First-principles data

1. aluminum nitride AlN, hydrogen–vacancy defect pair (H$_\text{i}$–V$_\text{N}$), charge -1, spin 1/2, about C1 symmetry, nucleus: Al with 3 N at 1.90 to 1.92 Å, with the most spin: r2SCAN on HSE06 geometries (remark: the isotropic part lacks core polarization) ²⁷Al isotropic hyperfine coupling constant 264 MHz, ²⁷Al anisotropic hyperfine constant b (A∥ = a + 2b) 17.9 MHz
2. α-Al$_{2}$O$_{3}$ in R$\bar{3}$c, tungsten interstitial (W$_\text{i}$), charge +1, spin 1/2, about Ci symmetry, nucleus: Al with 6 O at 1.83 to 2.01 Å, 2.86 Å from the atom with the most spin, mean of 2 alike: HSE (remark: the isotropic part lacks core polarization) ²⁷Al isotropic hyperfine coupling constant 7.40 MHz, ²⁷Al anisotropic hyperfine constant b (A∥ = a + 2b) 0.52 MHz